With r2SCAN+rVV10, we obtain for berndtite (tin(IV) sulfide) (space group P-3m1, no. 164) a directionally averaged linear thermal expansion coefficient αL at 100 K of 7.2 10⁻⁶/K, a directionally averaged linear thermal expansion coefficient αL at 200 K of 10.2 10⁻⁶/K, a directionally averaged linear thermal expansion coefficient αL at 300 K of 11.1 10⁻⁶/K, a directionally averaged linear thermal expansion coefficient αL at 400 K of 11.5 10⁻⁶/K, a directionally averaged linear thermal expansion coefficient αL at 500 K of 11.7 10⁻⁶/K and a directionally averaged linear thermal expansion coefficient αL at 700 K of 11.8 10⁻⁶/K.
Calculations on gamma-molybdenum monocarbide with r2SCAN yield a directionally averaged linear thermal expansion coefficient αL at 100 K of 1.0 10⁻⁶/K, a directionally averaged linear thermal expansion coefficient αL at 200 K of 2.8 10⁻⁶/K, a directionally averaged linear thermal expansion coefficient αL at 300 K of 4.0 10⁻⁶/K, a directionally averaged linear thermal expansion coefficient αL at 400 K of 4.7 10⁻⁶/K, a directionally averaged linear thermal expansion coefficient αL at 500 K of 5.1 10⁻⁶/K and a directionally averaged linear thermal expansion coefficient αL at 700 K of 5.5 10⁻⁶/K. Experimentally, MoC (phase not stated) has a linear thermal expansion coefficient of 5.67 10⁻⁶/K (298 to 1273 K).
Calculations on β-germanium(IV) nitride with r2SCAN yield a directionally averaged linear thermal expansion coefficient αL at 1000 K of 3.7 10⁻⁶/K and a directionally averaged linear thermal expansion coefficient αL at 1300 K of 3.8 10⁻⁶/K.
With r2SCAN, we obtain for apatite-type Sr₁₀(PO₄)₆S a directionally averaged linear thermal expansion coefficient αL at 100 K of 7.2 10⁻⁶/K, a directionally averaged linear thermal expansion coefficient αL at 200 K of 10.4 10⁻⁶/K, a directionally averaged linear thermal expansion coefficient αL at 300 K of 11.6 10⁻⁶/K, a directionally averaged linear thermal expansion coefficient αL at 400 K of 12.2 10⁻⁶/K, a directionally averaged linear thermal expansion coefficient αL at 500 K of 12.5 10⁻⁶/K and a directionally averaged linear thermal expansion coefficient αL at 700 K of 12.9 10⁻⁶/K.